First-principles data

Crystal; Symmetry; System; Functional; Remark; Result
beta-Si3N4; P63/m; C on Si's site next to interstitial H, charge -3; r2SCAN; "such values missed their lab check; the frozen core may make Si's shifts 10 to 20% too large"; Si 2p E_B(defective) − E_B(pristine) in the initial-state picture for an atom 3.3 Å from the defect centre -2.11 eV
diamond cubic elemental silicon; -; (C_i + N_i) complex, charge state -1; r2SCAN; "such values missed their lab check; one k-point can split like atoms by about 0.3 eV; the frozen core may make Si's shifts 10 to 20% too large"; Si 2p BE(defective) − BE(pristine), initial state only, 2-atom mean for the higher-valued of 2 kinds of site at 4.2 Å from the defect centre -0.42 eV